According to r2SCAN, Pb4AsI5 (space group C2/m) has an average electron effective mass of 0.21 m₀.
According to PBEsol, Sr2Zr3O8 (space group C2/m) has an average electron effective mass of 1.22 m₀.
According to r2SCAN, Pb3Zr2SnO9 (space group Cm) has an average electron effective mass of 0.37 m₀.
At the PBEsol level, Lu3InS6 (space group R-3) shows an average electron effective mass of 0.69 m₀.
According to HSE06, Ag3InTiSe4 (space group P-43m) has an average electron effective mass of 1.53 m₀.
According to r2SCAN, ordered In0.25Ga0.75Te0.5S0.5 (space group Pm) has an average electron effective mass of 0.20 m₀.
At the HSE06+D3(BJ) level, a two-dimensional (2D) nanosheet of ordered In0.75Ga0.25Se0.75S0.25 (space group Pm) (1-layer) shows an average electron effective mass of 0.19 m₀.
At the r2SCAN level, YAl3N4 (space group Pm-3m) shows an average electron effective mass of 0.34 m₀.
According to MVS, Bi4S3O3 (space group Cc) has an average electron effective mass of 0.89 m₀.
At the r2SCAN level, InGa4BAs6 (space group Pm) (remark: doubtful: the gap is so narrow that the bands may be inverted) shows an average electron effective mass of 0.06 m₀.
At the HSE06 level, CrGaSe3 (space group P21/m) shows an average electron effective mass of 1.19 m₀.
At the LAK level, Ca4CuAg3Te4F4 (space group I-42m) shows an average electron effective mass of 0.28 m₀.